Relaxed structures from a DFT study of Ni on Ge's site in Ge (Fd-3m)

They can include metastable forms and reference structures, such as a clean host or a free molecule. Learned potentials proposed many of the starting structures, and made any amorphous part.

A periodic cell (Ge255Ni), relaxed in r2SCAN:
256
Lattice="-11.3521 11.3521 11.3521 11.3521 -11.3521 11.3521 11.3521 11.3521 -11.3521" pbc="T T T"
Ge 8.523 8.529 -8.512
Ge 7.098 7.102 -7.097
Ge 12.77 7.104 -7.095
Ge 9.931 9.936 -7.075
Ge 7.096 12.769 -7.074
Ge 8.511 5.678 -5.674
Ge 14.191 5.678 -5.677
Ge 5.676 8.515 -5.675
Ge 11.354 8.513 -5.664
Ge 8.511 11.349 -5.657
Ge 5.673 14.192 -5.663
Ge 7.085 4.256 -4.256
Ge 12.772 4.257 -4.257
Ge 9.929 7.091 -4.25
Ge 7.089 9.928 -4.244
Ge 12.773 9.925 -4.24
Ge 4.251 12.768 -4.249
Ge 7.086 15.612 -4.24
Ge 14.196 2.839 -2.839
Ge 5.656 5.666 -2.833
Ge 11.353 5.671 -2.835
Ge 8.506 8.505 -2.83
Ge 14.197 8.503 -2.828
Ge 5.667 11.345 -2.83
Ge 11.35 11.347 -2.828
Ge 2.832 14.191 -2.834
Ge 8.508 14.189 -2.828
Ge 5.664 17.035 -2.828
Ge 7.081 1.426 -1.418
Ge 12.775 1.423 -1.418
Ge 18.484 1.431 -1.42
Ge 4.218 4.243 -1.42
Ge 15.621 4.25 -1.418
Ge 9.928 4.253 -1.419
Ge 7.08 7.082 -1.416
Ge 12.774 7.086 -1.414
Ge 4.244 9.919 -1.416
Ge 9.928 9.925 -1.413
Ge 7.086 12.767 -1.413
Ge 4.247 15.612 -1.414
Ge 8.505 0.009 0
Ge 14.198 0.009 0.001
Ge 2.736 0.101 -0.025
Ge 19.966 0.1 0.025
Ni 0.009 2.837 0.001
Ge 5.652 2.838 0
Ge 11.351 2.838 0
Ge 17.051 2.838 0.001
Ge 2.737 5.576 0.026
Ge 8.505 5.667 0.001
Ge 14.198 5.667 0
Ge -0.001 8.49 0.001
Ge 5.64 8.478 0.001
Ge 11.351 8.506 0
Ge 2.829 11.343 0.001
Ge 8.499 11.338 0
Ge 0 14.19 0
Ge 5.667 14.19 0
Ge 2.829 17.036 0
Ge -0.001 19.889 0
Ge 1.405 -1.381 1.42
Ge 7.08 -1.406 1.417
Ge 12.774 -1.41 1.415
Ge 18.501 -1.365 1.417
Ge 4.217 1.433 1.42
Ge 9.928 1.422 1.42
Ge 15.621 1.425 1.419
Ge -1.26 1.583 1.435
Ge 1.256 4.1 1.444
Ge 7.081 4.25 1.419
Ge 12.775 4.253 1.419
Ge 4.203 7.041 1.418
Ge -1.406 7.057 1.422
Ge 9.929 7.085 1.414
Ge 1.412 9.92 1.419
Ge 7.072 9.91 1.417
Ge 12.775 9.925 1.414
Ge -1.416 12.766 1.419
Ge 4.247 12.767 1.415
Ge 9.926 12.764 1.415
Ge 1.415 15.613 1.42
Ge 7.086 15.613 1.414
Ge -1.413 18.46 1.418
Ge 2.827 -2.819 2.834
Ge 8.506 -2.83 2.831
Ge 14.197 -2.827 2.829
Ge 5.655 0.01 2.834
Ge 11.353 0.004 2.836
Ge 17.042 0.009 2.84
Ge 8.507 2.839 2.84
Ge 14.196 2.836 2.84
Ge 5.662 5.667 2.84
Ge 11.35 5.67 2.835
Ge -2.829 8.495 2.835
Ge 2.828 8.5 2.84
Ge 8.506 8.503 2.829
Ge 14.197 8.505 2.831
Ge 0.001 11.346 2.84
Ge 5.664 11.345 2.829
Ge 11.353 11.347 2.829
Ge -2.833 14.191 2.835
Ge 2.833 14.189 2.835
Ge 8.508 14.191 2.829
Ge -0.002 17.034 2.84
Ge -0.008 0.02 2.866
Ge -2.822 2.831 2.868
Ge 2.821 2.846 2.869
Ge 0.007 5.662 2.872
Ge 12.774 7.089 4.249
Ge 9.929 9.924 4.241
Ge 7.086 12.768 4.241
Ge 4.252 -1.415 4.261
Ge 9.929 -1.415 4.251
Ge 15.615 -1.416 4.255
Ge 1.43 1.407 4.291
Ge 7.085 1.42 4.257
Ge 12.772 1.419 4.258
Ge -1.432 4.27 4.291
Ge 4.256 4.259 4.279
Ge 9.93 4.257 4.258
Ge 15.617 4.256 4.257
Ge -4.253 7.09 4.262
Ge 1.421 7.096 4.281
Ge 7.088 7.092 4.255
Ge -1.419 9.924 4.257
Ge 4.253 9.926 4.255
Ge 1.418 12.769 4.258
Ge -1.42 15.611 4.258
Ge 4.252 15.612 4.25
Ge 8.505 11.343 5.647
Ge 5.676 -2.839 5.676
Ge 11.354 -2.837 5.665
Ge 2.846 -0.008 5.705
Ge 8.511 -0.002 5.675
Ge 14.191 -0.003 5.678
Ge -0.001 2.838 5.691
Ge 5.678 2.835 5.69
Ge 11.351 2.838 5.677
Ge -2.847 5.684 5.706
Ge 2.841 5.679 5.696
Ge 8.512 5.678 5.678
Ge 14.192 5.677 5.675
Ge -5.677 8.515 5.676
Ge -0.003 8.517 5.691
Ge 5.675 8.513 5.677
Ge 11.349 8.51 5.662
Ge -2.84 11.349 5.675
Ge 2.84 11.35 5.678
Ge -0.001 14.19 5.676
Ge 5.674 14.187 5.664
Ge 4.263 -4.261 7.098
Ge 9.931 -4.26 7.076
Ge 15.604 -4.262 7.091
Ge 7.098 -1.426 7.098
Ge 12.77 -1.429 7.096
Ge -1.419 1.419 7.109
Ge 4.265 1.416 7.112
Ge 9.932 1.417 7.095
Ge 1.418 4.257 7.109
Ge 7.1 4.26 7.103
Ge 12.77 4.259 7.095
Ge -7.099 7.101 7.098
Ge -1.423 7.103 7.112
Ge 4.262 7.1 7.108
Ge 9.933 7.104 7.096
Ge -4.264 9.936 7.098
Ge 1.422 9.939 7.104
Ge 7.099 9.937 7.091
Ge -1.422 12.771 7.095
Ge 4.265 12.772 7.096
Ge 9.92 12.758 7.061
Ge 5.69 -5.686 8.513
Ge 11.345 -5.696 8.487
Ge 8.523 -2.853 8.513
Ge 14.18 -2.858 8.519
Ge 5.687 -0.008 8.524
Ge 11.35 -0.007 8.513
Ge 2.842 2.839 8.524
Ge 8.519 2.837 8.518
Ge 0.001 5.681 8.524
Ge 5.684 5.683 8.522
Ge 11.353 5.682 8.513
Ge -2.846 8.525 8.524
Ge 2.845 8.523 8.522
Ge 8.523 8.533 8.519
Ge -5.691 11.361 8.513
Ge -0.002 11.357 8.519
Ge 5.694 11.361 8.519
Ge -2.845 14.189 8.513
Ge 12.609 -9.776 9.908
Ge 10.093 -7.26 9.918
Ge 7.149 -4.312 9.936
Ge 12.758 -4.295 9.933
Ge 4.279 -1.442 9.936
Ge 9.939 -1.432 9.935
Ge 1.425 1.412 9.938
Ge 7.104 1.415 9.938
Ge 12.767 1.414 9.933
Ge -1.426 4.264 9.938
Ge 4.265 4.261 9.939
Ge 9.936 4.261 9.934
Ge -4.28 7.117 9.936
Ge 1.422 7.103 9.939
Ge 7.107 7.109 9.936
Ge 12.764 7.108 9.934
Ge -1.423 9.942 9.939
Ge 4.27 9.945 9.936
Ge -7.15 9.987 9.935
Ge 9.945 9.971 9.931
Ge 8.614 -5.778 11.33
Ge 5.711 -2.874 11.352
Ge 2.852 -0.014 11.353
Ge 8.522 -0.009 11.352
Ge -0.001 2.838 11.353
Ge 5.684 2.838 11.353
Ge -2.853 5.69 11.353
Ge 2.851 5.69 11.352
Ge 8.522 5.684 11.353
Ge -5.712 8.55 11.352
Ge -0.001 8.522 11.353
Ge 5.711 8.549 11.353
Ge 7.132 -7.108 12.774
Ge 4.27 -4.27 12.769
Ge 7.107 -1.433 12.769
Ge 4.265 1.415 12.766
Ge 1.425 4.264 12.767
Ge 7.104 4.26 12.767
Ge -7.109 7.109 12.769
Ge -1.424 7.103 12.766
Ge 4.279 7.117 12.769
Ge 5.694 -5.686 14.187
Ge 5.684 -0.008 14.183
Ge 2.842 2.837 14.181
Ge -5.685 5.683 14.183
Ge -0.002 5.681 14.181
Ge 5.687 5.683 14.181
Ge 4.262 -1.425 15.597
Ge 1.418 1.419 15.596
Ge 7.1 1.416 15.602
Ge -1.419 4.256 15.596
Ge 4.265 4.26 15.593
Ge -4.263 7.1 15.598
Ge 1.421 7.103 15.593
Ge 2.841 -0.003 17.009
Ge 0 2.837 17.014
Ge 5.678 2.84 17.015
Ge -2.841 5.678 17.011
Ge 2.846 5.684 17
Ge 1.421 -1.42 18.424
Ge 4.256 1.416 18.425
Ge -4.256 4.258 18.427
Ge 1.431 4.268 18.414
Ge 0.007 0.014 19.833
Ge -2.821 2.844 19.838
Ge 2.822 2.829 19.835
Ge 2.828 -2.824 19.865

A periodic cell (Ge255Ni, charge -2, net moment 2 μB), relaxed in HSE06:
256
Lattice="-11.372 11.372 11.372 11.372 -11.372 11.372 11.372 11.372 -11.372" pbc="T T T"
Ge 8.526 8.539 -8.526
Ge 11.316 11.412 -8.546
Ge 8.48 14.198 -8.48
Ge 7.109 7.111 -7.109
Ge 12.795 7.123 -7.114
Ge 9.957 9.955 -7.106
Ge 7.069 12.795 -7.07
Ge 8.529 5.687 -5.686
Ge 14.214 5.694 -5.691
Ge 5.683 8.528 -5.683
Ge 11.367 8.529 -5.682
Ge 8.523 11.369 -5.684
Ge 5.658 14.213 -5.658
Ge 7.108 4.266 -4.267
Ge 12.795 4.267 -4.267
Ge 4.263 7.106 -4.263
Ge 9.952 7.106 -4.261
Ge 7.106 9.95 -4.261
Ge 4.244 12.793 -4.244
Ge 8.526 2.841 -2.843
Ge 14.219 2.846 -2.844
Ge 5.684 5.683 -2.838
Ge 11.371 5.683 -2.84
Ge 2.834 8.516 -2.834
Ge 8.528 8.528 -2.839
Ge 5.68 11.368 -2.837
Ge 2.829 14.217 -2.829
Ge 8.528 14.213 -2.845
Ge 7.1 1.425 -1.42
Ge 12.795 1.422 -1.424
Ge 18.505 1.425 -1.418
Ge 1.434 1.546 -1.434
Ge 4.25 4.269 -1.428
Ge 9.948 4.262 -1.419
Ge 15.645 4.261 -1.419
Ge 1.423 7.074 -1.423
Ge 7.106 7.107 -1.422
Ge 12.795 7.107 -1.421
Ge 4.26 9.942 -1.42
Ge 9.951 9.953 -1.422
Ge 1.415 12.789 -1.415
Ge 7.105 12.794 -1.421
Ge 4.26 15.642 -1.417
Ge 1.417 18.497 -1.418
Ge 8.524 0.003 0.001
Ge 14.219 0.003 0
Ni 0 2.666 0
Ge 5.669 2.844 -0.002
Ge 11.371 2.84 0
Ge 17.074 2.844 0.003
Ge 2.802 5.638 0.033
Ge 8.524 5.684 0.003
Ge 14.219 5.684 -0.002
Ge -0.001 8.501 0
Ge 5.679 8.52 0.006
Ge 11.371 8.53 0
Ge 2.839 11.364 0.004
Ge 8.527 11.372 0.002
Ge -0.001 14.217 0
Ge 5.683 14.216 0.002
Ge 2.839 17.069 0.001
Ge -0.001 19.931 0
Ge 19.918 0.041 0.056
Ge 1.29 4.135 1.292
Ge 1.409 -1.364 1.41
Ge 7.103 -1.419 1.424
Ge 12.794 -1.419 1.42
Ge 18.478 -1.417 1.415
Ge 4.238 1.425 1.418
Ge 9.948 1.422 1.424
Ge 15.643 1.425 1.421
Ge -1.435 1.546 1.435
Ge 7.097 4.261 1.42
Ge 12.795 4.262 1.42
Ge -1.424 7.074 1.424
Ge 4.249 7.086 1.407
Ge 9.948 7.107 1.422
Ge 1.417 9.934 1.418
Ge 7.103 9.947 1.42
Ge -1.416 12.789 1.416
Ge 4.261 12.791 1.422
Ge 1.42 15.642 1.421
Ge -1.419 18.497 1.419
Ge 2.826 -2.81 2.827
Ge 8.526 -2.841 2.844
Ge 14.211 -2.844 2.844
Ge 5.674 0.011 2.834
Ge 11.37 0 2.845
Ge 17.056 -0.003 2.849
Ge 8.524 2.846 2.845
Ge 14.217 2.841 2.844
Ge 2.801 2.88 2.803
Ge 0.032 5.638 2.803
Ge 5.676 5.684 2.844
Ge 11.372 5.683 2.841
Ge -2.835 8.516 2.834
Ge 2.841 8.512 2.842
Ge 8.528 8.53 2.846
Ge 0.003 11.364 2.84
Ge 5.685 11.371 2.846
Ge -2.83 14.217 2.83
Ge 2.842 14.217 2.843
Ge 0 17.069 2.84
Ge 1.417 1.425 4.239
Ge 1.406 7.086 4.25
Ge -4.245 12.793 4.245
Ge 7.109 -4.267 4.269
Ge 12.793 -4.265 4.266
Ge 4.261 -1.414 4.262
Ge 9.951 -1.425 4.268
Ge 15.632 -1.422 4.266
Ge 7.102 1.419 4.264
Ge 12.793 1.422 4.267
Ge -1.429 4.269 4.251
Ge 4.25 4.25 4.251
Ge 9.947 4.267 4.268
Ge 15.635 4.266 4.268
Ge -4.264 7.106 4.264
Ge 7.102 7.105 4.263
Ge 12.791 7.106 4.261
Ge -1.421 9.942 4.261
Ge 4.26 9.943 4.261
Ge 9.947 9.953 4.269
Ge 1.421 12.791 4.262
Ge 7.108 12.791 4.269
Ge -1.418 15.642 4.261
Ge 4.265 15.637 4.266
Ge 8.528 -5.688 5.696
Ge 14.21 -5.689 5.688
Ge 11.366 -2.852 5.693
Ge 5.682 -2.84 5.683
Ge 2.833 0.011 5.675
Ge 8.526 -0.001 5.687
Ge 14.209 -0.004 5.692
Ge -0.003 2.844 5.67
Ge 5.681 2.847 5.682
Ge 11.37 2.844 5.689
Ge -2.839 5.683 5.685
Ge 2.843 5.684 5.677
Ge 8.529 5.694 5.692
Ge 14.213 5.687 5.687
Ge -5.684 8.528 5.684
Ge 0.005 8.52 5.68
Ge 5.689 8.532 5.69
Ge 11.376 8.529 5.683
Ge -2.838 11.369 5.68
Ge 2.845 11.371 5.686
Ge 8.538 11.383 5.698
Ge -5.659 14.213 5.659
Ge 0.001 14.216 5.684
Ge 5.69 14.219 5.691
Ge 7.121 -7.122 7.122
Ge 12.8 -7.103 7.122
Ge 4.269 -4.267 7.11
Ge 9.965 -4.286 7.123
Ge 1.423 -1.419 7.104
Ge 7.111 -1.429 7.112
Ge 12.792 -1.43 7.112
Ge -1.421 1.425 7.101
Ge 4.263 1.42 7.103
Ge 9.95 1.419 7.11
Ge -4.268 4.266 7.109
Ge 1.419 4.261 7.098
Ge 7.106 4.265 7.107
Ge 12.789 4.27 7.112
Ge -7.11 7.111 7.11
Ge -1.423 7.108 7.107
Ge 4.262 7.106 7.103
Ge 9.948 7.123 7.114
Ge 1.419 9.947 7.104
Ge -4.261 9.95 7.107
Ge 7.11 9.958 7.111
Ge 12.786 9.955 7.107
Ge -7.071 12.795 7.07
Ge -1.422 12.794 7.106
Ge 4.268 12.792 7.108
Ge 5.695 -5.688 8.529
Ge 8.53 -2.86 8.531
Ge 2.843 -2.842 8.527
Ge 0 0.003 8.525
Ge 5.686 -0.002 8.527
Ge 11.368 -0.008 8.533
Ge 2.844 2.846 8.525
Ge 8.529 2.845 8.53
Ge -5.687 5.687 8.531
Ge 0.002 5.684 8.525
Ge 5.691 5.694 8.53
Ge 11.371 5.697 8.533
Ge -8.527 8.539 8.527
Ge -2.84 8.528 8.529
Ge 2.845 8.531 8.529
Ge 8.545 8.562 8.546
Ge -5.685 11.369 8.524
Ge 0.001 11.372 8.528
Ge 5.697 11.383 8.539
Ge -8.481 14.198 8.481
Ge 8.57 -8.491 8.57
Ge 11.339 -5.734 8.57
Ge 1.424 1.422 9.948
Ge -1.42 4.262 9.949
Ge 4.267 4.268 9.948
Ge 1.421 7.107 9.949
Ge 7.114 7.123 9.949
Ge 4.268 9.953 9.948
Ge 7.122 -4.286 9.966
Ge 4.267 -1.425 9.952
Ge 9.953 -1.438 9.954
Ge 7.109 1.419 9.951
Ge 9.95 4.27 9.951
Ge -4.262 7.106 9.953
Ge -7.107 9.955 9.958
Ge -1.423 9.953 9.952
Ge 9.962 10.008 9.963
Ge 10.081 -7.237 10.081
Ge 8.569 -5.735 11.34
Ge -8.547 11.412 11.317
Ge 5.692 -2.852 11.367
Ge 2.844 0 11.371
Ge 8.532 -0.008 11.369
Ge -0.001 2.84 11.372
Ge 5.688 2.844 11.371
Ge -2.841 5.683 11.372
Ge 2.84 5.683 11.373
Ge 8.532 5.697 11.372
Ge -5.683 8.529 11.368
Ge -0.001 8.53 11.372
Ge 5.682 8.529 11.377
Ge 7.121 -7.103 12.801
Ge 4.265 -4.265 12.794
Ge 1.419 -1.419 12.795
Ge 7.111 -1.43 12.793
Ge -1.425 1.422 12.796
Ge 4.266 1.422 12.794
Ge -4.268 4.268 12.796
Ge 1.419 4.262 12.796
Ge 7.111 4.27 12.79
Ge -7.115 7.123 12.796
Ge -1.422 7.107 12.796
Ge 4.26 7.106 12.792
Ge 5.687 -5.689 14.211
Ge 2.843 -2.844 14.212
Ge -0.001 0.003 14.219
Ge 5.691 -0.004 14.21
Ge -2.845 2.846 14.22
Ge 2.843 2.841 14.218
Ge -5.692 5.694 14.215
Ge -0.003 5.684 14.22
Ge 5.686 5.687 14.214
Ge 4.265 -1.422 15.633
Ge 1.42 1.425 15.644
Ge -1.42 4.261 15.646
Ge 4.267 4.266 15.636
Ge 2.848 -0.003 17.056
Ge 0.002 2.844 17.074
Ge -1.419 1.425 18.506
Ge 0.055 0.04 19.919

A periodic cell (Ge255Ni, net moment 2 μB), relaxed in r2SCAN:
256
Lattice="-11.3521 11.3521 11.3521 11.3521 -11.3521 11.3521 11.3521 11.3521 -11.3521" pbc="T T T"
Ge 8.51 8.512 -8.511
Ge 14.187 8.514 -8.513
Ge 11.348 11.349 -8.513
Ge 7.091 7.096 -7.088
Ge 12.766 7.094 -7.091
Ge 9.928 9.93 -7.091
Ge 7.091 12.767 -7.091
Ge 8.508 5.678 -5.665
Ge 14.19 5.677 -5.676
Ge 5.672 8.511 -5.664
Ge 11.345 8.514 -5.668
Ge 8.511 11.35 -5.67
Ge 5.676 14.184 -5.668
Ge 12.772 4.257 -4.258
Ge 7.088 4.264 -4.239
Ge 4.256 7.095 -4.235
Ge 9.923 7.094 -4.242
Ge 7.091 9.93 -4.243
Ge 4.255 12.762 -4.242
Ge 8.513 2.838 -2.834
Ge 2.838 2.852 -2.813
Ge 5.67 5.682 -2.803
Ge 11.353 5.676 -2.836
Ge 2.843 8.509 -2.802
Ge 8.5 8.513 -2.813
Ge 5.675 11.338 -2.813
Ge 2.837 14.191 -2.836
Ge 1.416 1.417 -1.416
Ge 4.24 4.289 -1.366
Ge 9.937 4.256 -1.418
Ge 15.61 4.252 -1.423
Ge 1.45 7.079 -1.366
Ge 7.064 7.111 -1.366
Ge 12.771 7.096 -1.417
Ge 4.273 9.901 -1.365
Ge 9.935 9.935 -1.416
Ge 1.417 12.775 -1.418
Ge 7.097 12.773 -1.416
Ge 4.257 15.61 -1.417
Ge 2.838 0 0.004
Ge 5.682 2.841 0.001
Ge 11.355 2.834 -0.001
Ge 17.026 2.834 -0.002
Ge 8.511 5.67 0.001
Ge 14.189 5.673 -0.001
Ge 0.002 8.52 0.001
Ge 11.352 8.514 0.003
Ge 2.831 11.349 0.001
Ge 8.525 11.364 -0.002
Ge 5.675 14.19 0.003
Ge 2.834 17.028 -0.001
Ge 2.9 5.739 0.146
Ge 5.612 8.45 0.146
Ge 7.097 -1.421 1.421
Ge 4.256 1.423 1.419
Ge 9.941 1.41 1.417
Ge 15.609 1.415 1.419
Ge 21.276 1.41 1.422
Ge 1.41 4.249 1.411
Ge 7.103 4.249 1.428
Ge 12.772 4.254 1.421
Ge 18.445 4.254 1.418
Ge -1.416 7.095 1.419
Ni 4.256 7.095 1.419
Ge 9.929 7.095 1.419
Ge 1.41 9.941 1.428
Ge 7.103 9.941 1.41
Ge 4.256 12.767 1.419
Ge 1.415 15.611 1.42
Ge 1.415 21.284 1.418
Ge 5.613 5.74 2.692
Ge 2.9 8.451 2.692
Ge 8.518 -2.84 2.84
Ge 14.192 -2.84 2.842
Ge 5.675 0 2.835
Ge 11.358 -0.007 2.841
Ge 17.025 -0.004 2.841
Ge 2.831 2.841 2.838
Ge 8.525 2.826 2.84
Ge 14.191 2.834 2.84
Ge 19.862 2.834 2.839
Ge 0.002 5.67 2.838
Ge 11.352 5.676 2.835
Ge 17.028 5.673 2.84
Ge 8.511 8.52 2.838
Ge 5.682 11.349 2.837
Ge -0.013 11.364 2.84
Ge 2.838 14.19 2.835
Ge -0.005 17.03 2.84
Ge 4.273 4.289 4.204
Ge 1.45 7.111 4.204
Ge 7.064 7.079 4.204
Ge 4.24 9.901 4.204
Ge 7.099 -4.256 4.261
Ge 12.774 -4.258 4.264
Ge 4.257 -1.42 4.256
Ge 9.937 -1.422 4.262
Ge 15.609 -1.422 4.264
Ge 1.417 1.415 4.256
Ge 7.097 1.417 4.254
Ge 12.773 1.414 4.262
Ge -1.424 4.256 4.257
Ge 9.935 4.255 4.255
Ge 15.607 4.252 4.261
Ge 12.771 7.094 4.256
Ge -1.422 9.935 4.255
Ge 9.937 9.934 4.256
Ge -4.26 12.776 4.262
Ge 1.416 12.773 4.254
Ge 7.096 12.775 4.256
Ge -1.424 15.612 4.262
Ge 4.256 15.61 4.255
Ge 2.843 5.682 5.641
Ge 5.67 8.508 5.641
Ge 8.52 -5.676 5.684
Ge 14.193 -5.673 5.689
Ge 5.675 -2.839 5.676
Ge 11.357 -2.84 5.687
Ge 2.837 -0.001 5.674
Ge 8.515 -0.003 5.677
Ge 14.191 -0.006 5.687
Ge 0 2.838 5.672
Ge 11.354 2.836 5.677
Ge 5.675 2.852 5.652
Ge -2.84 5.676 5.674
Ge 8.5 5.677 5.652
Ge 14.19 5.676 5.676
Ge -5.678 8.514 5.676
Ge 0.013 8.513 5.652
Ge 11.353 8.514 5.675
Ge 2.838 11.338 5.652
Ge -2.842 11.354 5.677
Ge 8.513 11.352 5.672
Ge -5.678 14.196 5.687
Ge -0.002 14.193 5.677
Ge 5.676 14.191 5.674
Ge 7.094 -7.094 7.096
Ge 12.774 -7.091 7.109
Ge 4.256 -4.257 7.095
Ge 9.942 -4.256 7.11
Ge 1.419 -1.42 7.096
Ge 7.093 -1.419 7.094
Ge 12.777 -1.426 7.113
Ge -1.42 1.419 7.096
Ge 4.255 1.428 7.081
Ge 9.932 1.419 7.095
Ge -4.259 4.257 7.097
Ge 1.425 4.264 7.077
Ge 7.091 4.26 7.082
Ge 12.771 4.258 7.094
Ge -7.096 7.095 7.095
Ge -1.41 7.094 7.081
Ge 4.256 7.095 7.074
Ge 9.923 7.096 7.081
Ge -4.258 9.932 7.094
Ge 1.422 9.929 7.082
Ge 7.088 9.926 7.077
Ge -7.095 12.781 7.11
Ge -1.419 12.771 7.095
Ge 4.258 12.762 7.081
Ge 5.675 -5.676 8.515
Ge 11.365 -5.675 8.539
Ge 2.838 -2.838 8.515
Ge 8.512 -2.838 8.516
Ge 0.002 0.002 8.513
Ge 5.676 0.007 8.507
Ge 11.352 0 8.518
Ge -2.837 2.841 8.513
Ge 2.839 2.844 8.503
Ge 8.511 2.841 8.508
Ge -5.677 5.677 8.515
Ge 0.005 5.678 8.504
Ge 5.672 5.679 8.502
Ge 11.345 5.676 8.507
Ge -8.514 8.513 8.515
Ge -2.832 8.514 8.507
Ge 2.841 8.511 8.502
Ge 8.508 8.512 8.504
Ge 0.002 11.349 8.508
Ge 5.674 11.346 8.503
Ge 11.35 11.349 8.513
Ge -5.676 11.351 8.516
Ge 2.837 14.183 8.507
Ge 8.511 14.188 8.513
Ge 9.93 -7.097 9.936
Ge 7.094 -4.258 9.935
Ge 4.255 -1.414 9.929
Ge 9.928 -1.418 9.934
Ge 1.421 1.424 9.929
Ge 7.091 1.423 9.929
Ge -1.415 4.26 9.929
Ge 4.257 4.26 9.926
Ge 9.928 4.26 9.929
Ge -4.253 7.094 9.929
Ge 1.422 7.096 9.926
Ge 7.091 7.094 9.926
Ge 12.766 7.096 9.929
Ge -7.096 9.933 9.935
Ge -1.415 9.93 9.929
Ge 4.256 9.93 9.926
Ge 9.928 9.93 9.929
Ge -4.256 12.767 9.934
Ge 1.422 12.767 9.929
Ge 7.092 12.766 9.929
Ge 0.006 2.845 11.349
Ge 5.673 2.842 11.35
Ge 2.839 5.678 11.348
Ge 8.51 5.678 11.35
Ge 0.003 8.512 11.35
Ge 5.673 8.512 11.348
Ge 2.84 11.348 11.35
Ge 8.507 11.345 11.349
Ge 11.34 -8.526 11.351
Ge 8.513 -5.676 11.355
Ge 5.676 -2.835 11.351
Ge 2.839 0.004 11.35
Ge 8.51 0.004 11.351
Ge 11.348 2.841 11.351
Ge -2.834 5.678 11.35
Ge -5.674 8.514 11.351
Ge 11.347 8.513 11.35
Ge -2.835 11.349 11.351
Ge 4.256 -4.257 12.771
Ge 1.42 -1.416 12.77
Ge 7.093 -1.416 12.773
Ge -1.411 1.427 12.774
Ge 4.256 1.423 12.771
Ge 9.924 1.428 12.769
Ge -4.255 4.259 12.77
Ge 1.423 4.262 12.772
Ge 7.09 4.262 12.77
Ge -7.096 7.095 12.771
Ge -1.416 7.095 12.771
Ge 4.256 7.095 12.771
Ge 9.929 7.095 12.771
Ge 1.423 9.928 12.77
Ge 7.09 9.928 12.772
Ge 2.837 -2.835 14.192
Ge 8.513 -2.838 14.187
Ge 0.003 0.004 14.191
Ge 5.674 0.004 14.192
Ge -2.835 2.841 14.191
Ge 2.84 2.842 14.193
Ge 8.507 2.845 14.193
Ge -5.674 5.676 14.192
Ge 0.003 5.678 14.193
Ge 5.673 5.678 14.195
Ge 7.094 -4.256 15.608
Ge 4.258 -1.414 15.613
Ge 1.422 1.423 15.613
Ge -1.415 4.26 15.613
Ge 4.256 4.26 15.616
Ge 2.837 0.007 17.036
Ge 0.002 2.841 17.034
Ge 1.42 -1.419 18.449
Ge -1.42 1.419 18.448
